When Pt<sub>3</sub>Zr<sub>2</sub>NaSb<sub>3</sub> (Imm2) is calculated with r2SCAN+rVV10, the calculated direct band gap is 1.14 eV.
When Be<sub>4</sub>CuV (R-3m) is calculated with r2SCAN meta-GGA, the net magnetization is 0.00 μB/atom.